First-principles data

According to TASK, N on O's site near the interface of SiO2 on the polar faces of GaN (5.8 Å into the amorphous SiO2 from interface 1, the Ga face, (0001), of GaN against SiO2, at a site bonded to 2 Si) (remark: one site in one model; the same calculation in HSE06 missed its lab check) has an effective correlation energy U (charge 0) of 2.07 eV.

At the DFT-HSE06 level, an O vacancy near the interface of amorphous Y2O3 on amorphous SiO2 (1.3 Å into the amorphous Y2O3 from interface 1, at a site bonded to 4 Y) (remark: one site in one model; not converged with the cell's size; a lower structure may be missing; this method missed its lab check) shows an effective correlation energy U (charge +1) of 0.47 eV.

According to TASK, the arsenic vacancy (V_As) close to the interface of indium-terminated InAs(001) with Al$_{2}$O$_{3}$ (5.1 Å into the InAs from interface 1, the upper cation-terminated (001) face of InAs against Al2O3, at a site bonded to 4 In) (remark: one site in one model; the defect moves or rebonds away from this site; the same calculation in HSE06 missed its lab check) has an effective correlation energy U (charge -2) of -0.31 eV.

According to DFT-r2SCAN, In-on-Hf substitutional defect near the amorphous HfO$_{2}$/amorphous InGaZnO$_{4}$ heterointerface (1.5 Å into the amorphous HfO2 from interface 1, at a site bonded to 6 O) (remark: one site in one model; includes a wider rearrangement of the stack; involves a charge at which the stack's own anions bond to each other; not converged with the cell's size; the same calculation in HSE06 missed its lab check) has an effective correlation energy U (charge 0) of -0.52 eV.

At the DFT-r2SCAN level, V_Ge near the SiO$_{2}$/Si$_{0.25}$Ge$_{0.75}$(001) interface (Si$_{0.25}$Ge$_{0.75}$ strain-relaxed) (2.1 Å into the Si0.25Ge0.75 from interface 2, at a site bonded to 2 Ge + 2 Si) (remark: one site in one model; the carrier is trapped on other atoms nearby; not converged with the cell's size; the same calculation in HSE06 missed its lab check) shows an effective correlation energy U (charge 0) of 0.41 eV and an effective correlation energy U (charge -1) of 0.34 eV.

At the HISS level, O interstitial near the amorphous HfO$_{2}$/amorphous InGa$_{3}$Zn$_{2}$O$_{8}$ interface (0.1 Å into the amorphous HfO2 from interface 2, bonded to 1 Hf + 2 O at charge +2, bonded to 2 Hf + 1 In at charge -2) (remark: one site in one model; not converged with the cell's size; the same calculation in HSE06 missed its lab check) shows an effective correlation energy U (charge -1) of -1.01 eV.

At the HISS level, oxygen vacancy near the SiO$_{2}$/Si(001) interface (3.1 Å into the amorphous SiO2 from interface 2, at a site bonded to 2 Si) (remark: one site in one model; the carrier is trapped on other atoms nearby; its rebonding leaves an atom further out short of a bond; the defect moves or rebonds away from this site; the same calculation in HSE06 missed its lab check) shows an effective correlation energy U (charge 0) of 4.12 eV.

According to DFT-HSE06, a silicon vacancy near the interface of SiO$_{2}$ with the two polar faces of 4H-SiC in model 4 (1.3 Å into the 4H-SiC from interface 2, the C face, (000-1), of 4H-SiC against SiO2, at a site bonded to 4 C) (remark: one site in one model; the defect moves or rebonds away from this site; this method missed its lab check) has an effective correlation energy U (charge -2) of 0.74 eV and an effective correlation energy U (charge -3) of 0.22 eV.

According to TASK, oxygen vacancy near the Si$_{2}$N$_{2}$O/Si(001) interface (1.9 Å into the amorphous Si2N2O from interface 1, at a site bonded to 2 Si) (remark: one site in one model; the same calculation in HSE06 missed its lab check) has an effective correlation energy U (charge +1) of -2.60 eV.

According to DFT-r2SCAN, N_i near the SiO$_{2}$/Si$_{3}$N$_{4}$ interface (3.1 Å into the amorphous Si3N4 from interface 1, bonded to 1 N + 2 Si at charge +1, bonded to 3 Si at charge -3) (remark: one site in one model; the same calculation in HSE06 missed its lab check) has an effective correlation energy U (charge 0) of 0.66 eV, an effective correlation energy U (charge -1) of 1.55 eV and an effective correlation energy U (charge -2) of 0.09 eV.

At the DFT-r2SCAN level, O interstitial near the amorphous Al$_{2}$O$_{3}$/amorphous SiO$_{2}$ interface (5.5 Å into the amorphous SiO2 from interface 1, bonded to 2 Si at charge +1, bonded to 2 Si at charge -2) (remark: one site in one model; includes a wider rearrangement of the stack; the defect moves or rebonds away from this site; not converged with the cell's size; its depth differs with its charge; the same calculation in HSE06 missed its lab check) shows an effective correlation energy U (charge 0) of 1.49 eV and an effective correlation energy U (charge -1) of -0.73 eV.

At the TASK level, interstitial H near the interface of SiO2 on Si0.75Ge0.25(110) strained to Si (0.4 Å into the amorphous SiO2 from interface 1, bonded to 1 Si at charge +1, bonded to 1 Si at charge -1) (remark: one site in one model; its rebonding leaves an atom further out short of a bond; the same calculation in HSE06 missed its lab check) shows an effective correlation energy U (charge 0) of -1.01 eV.

At the HISS level, Ga vacancy near the pseudomorphic Al$_{0.25}$Ga$_{0.75}$N/GaN(0001) interface (1.6 Å into the Al0.25Ga0.75N from interface 1, the Ga face, (0001), of GaN against Al0.25Ga0.75N, at a site bonded to 4 N) (remark: one site in one model; the same calculation in HSE06 missed its lab check) shows an effective correlation energy U (charge -1) of 0.51 eV and an effective correlation energy U (charge -2) of 0.54 eV.

According to DFT-HSE06, Ga replacing Si near the interface of Si$_{3}$N$_{4}$ on the polar GaN surfaces (5.6 Å into the amorphous Si3N4 from interface 1, the Ga face, (0001), of GaN against Si3N4, at a site bonded to 4 N) (remark: one site in one model; includes a wider rearrangement of the stack; involves a charge at which the stack's own anions bond to each other; its depth differs with its charge; this method missed its lab check) has an effective correlation energy U (charge 0) of -0.05 eV.

According to DFT-HSE06, O_i in a-In$_{2}$O$_{3}$ (at a site where it rests at charge 0 as a peroxide ion, with O bonded to In at 2.17 Å, In at 2.46 Å, In at 2.46 Å, and O bonded to In at 2.12 Å, In at 2.22 Å) (remark: a learned potential made the glass; not checked against measurements, and a related check on crystals missed; a single hole may be bound too weakly; one site in one model; may include the glass's own relaxation; includes a lasting rearrangement of the glass) has an effective correlation energy U of -0.56 eV.

At the DFT-HSE06 level, a near-interface In vacancy at HfO$_{2}$ on In-terminated InAs(001) (6.7 Å into the InAs from interface 2, the lower cation-terminated (001) face of InAs against HfO2, at a site bonded to 4 As) (remark: one site in one model; the defect moves or rebonds away from this site; this method missed its lab check) shows an effective correlation energy U (charge +2) of -0.88 eV and an effective correlation energy U (charge +1) of 1.14 eV.